Calculated properties

amorphous phase of In-Ga-Zn-O with 2:1:1 cation stoichiometry, In atom (bonded to 5 O at 2.09 to 2.36 Å), defect-free, quenched sample 3
functional: r2SCAN with semicore states
remark: such values missed their lab check, which had only other elements; a learned potential made the glass
quadrupole coupling C_Q of ¹¹⁵In: -162 MHz

low-density a-InGaZnO4 model with ρ = 5.24 g·cm⁻³, In atom (bonded to 6 O at 2.07 to 2.24 Å), defect-free, quenched sample 1
functional: LAK on r2SCAN geometries
remark: such values missed their lab check, which had only other elements; a learned potential made the glass
quadrupole coupling C_Q of ¹¹⁵In: 183 MHz

amorphous In-Ga-O with In:Ga = 3:1, In atom (bonded to 6 O; 2.96 Å from the defect) at interstitial H (charge -1; as H on metal; nearest metals In at 1.7 Å, Ga at 2.3 Å, In at 3.0 Å, Ga at 3.2 Å and Ga at 3.2 Å)
functional: LAK on r2SCAN geometries
remark: such values missed their lab check, which had only other elements; a learned potential made the glass; the structure isn't a minimum in HSE06; usually not the lowest form at this charge; includes a lasting rearrangement of the glass
quadrupole coupling C_Q of ¹¹⁵In: 336 MHz

amorphous In-Ga-O with In:Ga = 1:2, In atom (neighbours O at 2.11, 2.15, 2.20, 2.31 and 2.63 Å; H at 1.75 Å; nearest metal Ga at 3.10 Å; 1.75 Å from the defect) at interstitial H (charge -1; as H on metal; nearest metals In at 1.8 Å, In at 2.0 Å, Ga at 2.8 Å, In at 3.0 Å and In at 3.6 Å)
functional: r²SCAN
remark: such values missed their lab check, which had only other elements; a learned potential made the glass; usually not the lowest form at this charge; includes a lasting rearrangement of the glass; the sign means little, as η is near 1
quadrupole coupling C_Q of ¹¹⁵In: -368 MHz
field-gradient asymmetry η: 0.95